DFT results

crystal; symmetry; case; theory; strain energy per atom [meV/atom]; shear stress τ [GPa]
scandium(III) telluride; Fddd, No. 70; [100]–[001] shear strain: +2.4%; GAM; 1.059; 0.443